Simulation summary

## bare amorphous Al2O3, surface Al atom (bonded to 5 O; 2.5 Å below the adsorbate-free surface's top heavy atom) beside reacted ZnEt2 (split into C2H5Zn (on O) and C2H5 (on Al)), coverage 0.90 per nm²
PBEsol ΔSCF on r²SCAN+rVV10 geometries results
remark: its lab check passed, but had no case like this; one small patch, and a learned potential made the glass; other products may be lower
core-level Al 2p3/2 binding-energy shift (relative to the substrate's own line): 0.48 eV